Computed values

PBEsol+U run on RbKNaCuF6 in F-43m (remark: doubtful: it includes the strain energy of another functional's geometry) finished: energy of mixing from K2NaCuF6 and Rb2NaCuF6 in the Fm-3m structure = 1.352 meV/atom